First-principles data

RhPdZnGa (F-43m) by r²SCAN+rVV10 → average DOS within approximately ±0.2 eV of the Fermi level 0.432 states/eV per atom, Fermi velocity averaged over the Fermi surface 5.399 10⁵ m/s
alpha-silver gallium oxide (R$\bar{3}$m), +1% uniaxial strain along [11-20] by GW (G0W0@HSE06) → theoretical minimum direct band gap 3.822 eV; vs lab value: unstrained AgGaO2 (β, Pna21): band gap = 2.1 eV
rhombohedral CdSiS$_3$ (R$\bar{3}$) by evGW0@r²SCAN → theoretical minimum direct band gap 2.805 eV
orthorhombic LaBrI$_2$ (Cmcm), +3% biaxial strain in the (010) plane by r²SCAN+D4 → theoretical bandgap energy 2.86 eV
BaB2PbO6 (R-3) by HSE → lowest zone-center optical phonon frequency (negative if imaginary) 81.46 cm⁻¹
monoclinic LuScAu$_2$O$_6$ (P2/m), +1.5% biaxial strain in the (100) plane by r²SCAN+SOC → atomic volume 13.7 Å3/atom
monoclinic Ca$_4$SnPbTe$_6$ (C2/m) by HSE → mass per unit volume 5.250 g/cm^3, mean nearest-neighbor separation 3.189 Å, unit-cell parameter a 7.843 Å, unit cell dimension b 13.65 Å, cell length c 7.844 Å, β (conventional cell) 109.4 deg
Ga2IClBr4 (P1) by HSE06+D3(BJ) → theoretical bandgap energy 2.91 eV